Simulation summary

BEEF-vdW run on Nb2RuCu in Fm-3m finished: computed bandgap energy = 0.0 eV
SCAN run on AlGaSb2 in Pmc21 finished: computed bandgap energy = 0.6 eV
SCAN run on Na3N in Pm-3m finished: computed bandgap energy = 0.0 eV
BEEF-vdW run on TiHfB4 in Immm finished: computed bandgap energy = 0.0 eV
r²SCAN0 run on PdCaTe in F-43m finished: computed bandgap energy = 1.7 eV
r2SCAN run on MgNiCo2N in P4/mmm finished: computed bandgap energy = 0.0 eV
SG4 run on CaB2C2 in I4/mcm finished: computed bandgap energy = 0.4 eV
PBEsol run on BaSi2 in P6/mmm, -3% (11-20) biaxial strain, out-of-plane dimension fixed finished: computed bandgap energy = 0.0 eV; vs experiment: unstrained BaSi2 (orthorhombic BaSi2 type, Pnma): band gap = 1.3 eV (300 K, indirect)
HSE06 run on TiRu2Hf in P4/mmm finished: computed bandgap energy = 0.0 eV
r²SCAN+rVV10 run on Sc4AsSe3 in Cmmm, +3% (001) biaxial strain, out-of-plane dimension fixed finished: computed bandgap energy = 0.0 eV
PBEsol0 run on CuInAl3GaS8 in R3m finished: computed bandgap energy = 2.6 eV
HSE06 run on ZnRuCa2O6 in I4/m (remark: doubtful) finished: computed bandgap energy = 0.8 eV
r2SCAN run on Cd2Cu4SiGeS8 in Pm finished: computed bandgap energy = 1.1 eV
HSE06 run on Sr2Ba2SbBr5 in Immm finished: computed bandgap energy = 2.1 eV
vdW-DF-cx run on VZrTaN3 in P3, using the TaNbVN3 cell parameters finished: computed bandgap energy = 0.0 eV
HSE03 run on Au2Y3Si in P4/mmm finished: computed bandgap energy = 0.0 eV
HSE06+D3(BJ) run on P in Amm2, -2% biaxial strain parallel to (001) finished: computed bandgap energy = 1.4 eV; vs experiment: unstrained P (black phosphorus, Cmce): band gap = 0.3 eV (bulk)
PBEsol run on CuZnLi2Fr2Po4 in C222 finished: computed bandgap energy = 0.0 eV
PBEsol run on HfAuAl in F-43m, +1% biaxial strain in the (001) plane finished: computed bandgap energy = 0.6 eV
r2SCAN run on BiY2O2 in I4/mmm, under uniaxial strain of +1.5% in the [100] direction finished: computed bandgap energy = 0.0 eV; vs experiment: unstrained BiY2O2 (I4/mmm): band gap = 0 eV (a metal, no gap)
N12-SX run on NiFeHfSi2 in I-4m2, under uniaxial strain of -0.8% in the [001] direction finished: computed bandgap energy = 0.0 eV
PBEsol run on Pb2Y in Cmcm, +1.5% biaxial strain parallel to (100) finished: computed bandgap energy = 0.0 eV
TASK run on ScInS2 in R-3m finished: computed bandgap energy = 0.9 eV
BEEF-vdW run on GaNi4Sc in Cmmm finished: computed bandgap energy = 0.0 eV